Calculated properties

hcp Ru asymmetric 22° GB (10 9̄ 1̄ 7)/(5 1̄1 6 7) with interstitial O, site ranked 2 of 136 from the most stable by a learned potential, 0.84 solute atoms per nm² by PBEsol + Landauer transport (remark: the same calculation in r2SCAN missed its lab check on pure metals' clean boundaries) => additional specific resistance due to the solute 0.025 fΩ m², specific resistance 0.693 fΩ m², mean electron reflection probability for incidence from the (10 9̄ 1̄ 7) grain 51.7 %, mean electron reflection probability for incidence from the (5 1̄1 6 7) grain 52.8 %, Landauer conductance divided by cross-sectional area 0.7543 ×10¹⁵ S/m²